DFT results

Calculations on H2 adsorbed on a full inhibitor layer of (diethylamino)trimethylsilane (bound by SiMe3(NEt2) + H* → SiC3H9* + C4H11N; 0.7 per nm²) on methylated amorphous SiO2 with 2.8 Si-CH3/nm² and 1.4 OH/nm² (model of SiOCH) (1.45 nm² cell) with optB88-vdW//r2SCAN+rVV10 (remark: r2SCAN+rVV10 missed its lab check on layers' densities and losses; one patch of a glass that a learned potential made; the slab may have a lower form) yield an adsorption energy of the intact molecule, negative when bound of -0.11 eV.
Calculations on bis(ethylcyclopentadienyl)ruthenium adsorbed on a full inhibitor layer of butylphosphonic acid (bound by BuPO3H2 → PC4H10O3* + ½ H2; 5.4 per nm²) on bare W(110) surface (1.48 nm² cell) with r2SCAN+rVV10 (remark: not checked against measurements) yield an adsorption energy of the intact molecule, negative when bound of -0.59 eV.